DFT results

gaseous CHFClI (name: chlorofluoroiodomethane) was studied in ωB97M-V//ωB97X-D3(BJ), where its iodine 5p content of the orbital containing the added electron in the fragmented negative ion equals 96 % and its rms radius of the added electron's orbital after fragmentation of the anion equals 1.7 Å.